Calculated properties

CsCrP2Se6S in C2
functional: r²SCAN+rVV10 shifted to the HSE06 gap
long-wavelength refractive index: 2.47
electronic dielectric constant: 6.09
refractive index at a wavelength of 589 nm: 2.72
long-wavelength birefringence: 0.203
birefringence at 589 nm: 0.318
direct optical absorption onset E_onset at 1 μm⁻¹: 2.54 eV

Rb₂PO₃ in C2/m
functional: r²SCAN shifted to the HSE06 gap
long-wavelength refractive index: 1.58
electronic dielectric constant: 2.48
refractive index at a wavelength of 589 nm: 1.59
long-wavelength birefringence: 0.011
birefringence at 589 nm: 0.014
Abbe number (νd): 55

K₃SbS₃ in P2₁3
functional: r²SCAN+rVV10 shifted to the HSE06 gap
long-wavelength refractive index: 2.04
electronic dielectric constant: 4.15
refractive index at a wavelength of 589 nm: 2.14
Abbe number (νd): 13
direct optical absorption onset E_onset at 1 μm⁻¹: 3.65 eV
calculated onset–gap separation (E_onset − E_gap): 0.10 eV

La3YSe6 in Pnnm
functional: r²SCAN+rVV10 shifted to the HSE06 gap
long-wavelength refractive index: 2.75
electronic dielectric constant: 7.58
refractive index at a wavelength of 589 nm: 3.05
long-wavelength birefringence: 0.045
birefringence at 589 nm: 0.065
direct optical absorption onset E_onset at 1 μm⁻¹: 1.73 eV

RbGeBr₂Cl in P4/mmm
functional: r²SCAN+rVV10 shifted to the HSE06 gap
long-wavelength refractive index: 2.62
electronic dielectric constant: 6.85
refractive index at a wavelength of 589 nm: 2.83
long-wavelength birefringence: 0.408
birefringence at 589 nm: 0.364
direct optical absorption onset E_onset at 1 μm⁻¹: 0.78 eV

ScV₂O₆ in Cm
functional: r²SCAN+U shifted to the HSE06 gap
long-wavelength refractive index: 2.30
electronic dielectric constant: 5.30
refractive index at a wavelength of 589 nm: 2.47
long-wavelength birefringence: 0.214
birefringence at 589 nm: 0.370
direct optical absorption onset E_onset at 1 μm⁻¹: 2.39 eV

K₂LiNbO₄ in P2₁/c
functional: r²SCAN shifted to the HSE06 gap
long-wavelength refractive index: 1.73
electronic dielectric constant: 2.98
refractive index at a wavelength of 589 nm: 1.75
long-wavelength birefringence: 0.012
birefringence at 589 nm: 0.013
Abbe number (νd): 41

C15H16BrNO4 in P21
functional: r²SCAN+rVV10 shifted to the HSE06 gap
long-wavelength refractive index: 1.70
electronic dielectric constant: 2.88
refractive index at a wavelength of 589 nm: 1.73
long-wavelength birefringence: 0.096
birefringence at 589 nm: 0.106
Abbe number (νd): 32

Nd₂NF₃ in C2/m
functional: r²SCAN shifted to the HSE06 gap
long-wavelength refractive index: 1.94
electronic dielectric constant: 3.75
refractive index at a wavelength of 589 nm: 1.99
long-wavelength birefringence: 0.080
birefringence at 589 nm: 0.093
Abbe number (νd): 27

SrYAuS3 in P21/m
functional: r²SCAN shifted to the HSE06 gap
long-wavelength refractive index: 2.58
electronic dielectric constant: 6.65
refractive index at a wavelength of 589 nm: 2.79
long-wavelength birefringence: 0.170
birefringence at 589 nm: 0.275
direct optical absorption onset E_onset at 1 μm⁻¹: 0.90 eV

RhPSe in P213
functional: r²SCAN shifted to the HSE06 gap
long-wavelength refractive index: 3.97
electronic dielectric constant: 15.7
refractive index at a wavelength of 589 nm: 5.18
direct optical absorption onset E_onset at 1 μm⁻¹: 2.11 eV
calculated onset–gap separation (E_onset − E_gap): 0.26 eV
direct optical absorption onset E_onset at 10 μm⁻¹: 2.34 eV

C₆H₆ClN in P2₁/c
functional: r²SCAN+rVV10 shifted to the HSE06 gap
long-wavelength refractive index: 1.74
electronic dielectric constant: 3.04
refractive index at a wavelength of 589 nm: 1.78
long-wavelength birefringence: 0.131
birefringence at 589 nm: 0.147
Abbe number (νd): 31